PBEsol run on Li2ClF (P4/mmm) (remark: doubtful: the cell and its end members may not have kept one structure) finished: ΔE_mix vs. Fm-3m LiF and Fm-3m LiCl = 174.7 meV per atom